Simulation summary

polar orthorhombic HfO2 (space group Pca2_1) with 6.25% of the cations replaced by Ba and 12.5% by Ta (stress-free, one quasi-random Hf26Ta4Ba2O64 cell, uniform polarization reversal with the polar and spacer layers swapping roles) was studied in DFT-PBEsol (remark: not checked against measurements), where its energy barrier for polarization reversal equals 52.3 meV per formula unit, its energy of the switched state referenced to the as-built state, dopants staying on the same sites equals -6.0 meV per formula unit and its c-axis spontaneous polarization, half the polarization change on switching equals 49.2 μC cm⁻².
Eu-substituted polar orthorhombic HfO2 with Eu on 6.25% of cation sites and 1.56% of the O sites vacant to compensate it (stress-free, one quasi-random Hf30Eu2O63 cell, uniform polarization reversal with oxygen crossing the cation planes, through Pbcm) was studied in DFT (LDA) (remark: not checked against measurements), where its energy barrier for polarization reversal equals 156.7 meV per formula unit, its energy of the switched state referenced to the as-built state, dopants staying on the same sites equals 3.5 meV per formula unit and its c-axis spontaneous polarization, half the polarization change on switching equals 66.6 μC cm⁻².
Within DFT-PBEsol, polar orthorhombic (Pca21) Hf0.75Zr0.25O2 with Sr on 3.12% of the cation sites and compensating vacancies on 1.56% of the O sites (stress-free, one quasi-random Hf23Zr8SrO63 cell, uniform polarization reversal with oxygen crossing the cation planes, through Pbcm) (remark: not checked against measurements) is found to have an energy barrier for polarization reversal of 154.8 meV per formula unit, an energy of the switched state referenced to the as-built state, dopants staying on the same sites of -1.1 meV per formula unit and a c-axis spontaneous polarization, half the polarization change on switching of 65.3 μC cm⁻².
polar orthorhombic (Pca21) ZrO2 with Nd on 6.25% of the cation sites and compensating vacancies on 1.56% of the O sites ((111) film at 0% biaxial strain, one quasi-random Zr30Nd2O63 cell, lowest unconstrained path found for polarization reversal in 32 formula units) was studied in r2SCAN+rVV10 (remark: not checked against measurements), where its energy barrier for polarization reversal equals 27.5 meV per formula unit.